Simulation summary

AuSbTe [C2/c], (110) surface, 4.2 Å film / HSE06 / theoretical smallest direct gap: 1.125 eV
Ge2 Sb2 Se5 [P-3m1], 2D form, 2 layers thick / HSE06@PBE / theoretical smallest direct gap: 0.547 eV
Al4 As1 In1 Sb4(11-20) surface [R3m], 8.7 Å thick layer / PBEsol / theoretical smallest direct gap: 1.120 eV
Cs4RbCuSb2 [R-3m], (10-10) surface, 9.1 Å film / HSE06 / theoretical smallest direct gap: 0.278 eV
Cd5S3Te2 [R3m] / HSE06 / theoretical smallest direct gap: 0.693 eV
Ca6S5 [C2/m], (010) surface, 11.9 Å film / HSE06 / theoretical smallest direct gap: 1.526 eV
Ga1 In1 S2 Se1(010) surface [Cm], 3.8 Å thick layer / HSE06 / theoretical smallest direct gap: 3.428 eV
CsClF2 [C2/m] / HSE06 / theoretical smallest direct gap: 5.788 eV
2H-barium nickel trioxide / HSE06 / theoretical smallest direct gap: 3.355 eV
Ac2 Mg1 O4 [I4/mmm] / HISS / theoretical smallest direct gap: 4.749 eV / hole mass (harmonic mean over directions): 1.277 m_e
Al2 As3 B1 [Imm2] / LDA / theoretical smallest direct gap: 1.036 eV
Ag1 Ga1 P2 Se6 [P-31c], 2D form, 2 layers thick / HSE06+D3 / theoretical smallest direct gap: 1.809 eV; vs experiment: bulk Ag1 Ga1 P2 Se6 (α, orthorhombic, Pbca): band gap = 2.6 eV
Cd1 Mg2 Se5 Zn2(100) surface [Imm2], 8.2 Å thick layer / HISS / theoretical smallest direct gap: 3.439 eV
RbLiSnCl6 [P312], (11-20) surface, 9.7 Å film / HSE12 / theoretical smallest direct gap: 3.182 eV
ordered K0.8Na0.2At [R-3m] / HSE06 / theoretical smallest direct gap: 3.694 eV
Cu1 O2 Sc1, slab cut parallel to the (11-20) plane, ≈10 Å thick, Sc → Y substitution at the outermost Sc sites / HSE06 / theoretical smallest direct gap: 2.903 eV